DFT results

Task: estimate the r2SCAN with HSE06 band edges result for a substitutional La impurity at the Ba site in BaAl2O(BO3)2 (R32, no. 155) (in the growth that favours it most) (remark: further charges may be stable).
Answer: defect formation enthalpy with the Fermi energy at midgap 0.46 eV

Task: estimate the r2SCAN with HSE06 band edges result for a substitutional Nb impurity at the Ti site in Hf3TiO8 (P-1, no. 2) (in the growth that favours it most) (remark: further charges may be stable).
Answer: defect formation enthalpy with the Fermi energy at midgap -1.22 eV

Q: What does r2SCAN with HSE06 band edges give for a substitutional H impurity at the O site in zincite (ZnO) (in the growth that favours it most) (remark: further charges may be stable)?
A: The defect formation enthalpy with the Fermi energy at midgap is 0.39 eV.

Q: What does r2SCAN with HSE06 band edges give for a substitutional La impurity at the Ca site in Ca2BiGaO6 (P2_1/c, no. 14) (in equilibrium with the phases into which the crystal would decompose) (remark: further charges may be stable)?
A: The defect formation enthalpy with the Fermi energy at midgap is -0.38 eV.